We ran DFT-PBEsol on the Σ9 (221) symmetric tilt grain boundary about the [1-10] axis in CsCl-type NiAl with Co in place of Ni (1.35 solute atoms/nm²) (remark: not checked against measurements; a lower structure may exist; the solute's site lies off the boundary plane) and found that its E_seg (best site, relative to the matching site in bulk NiAl, negative if bound) is 0.07 eV.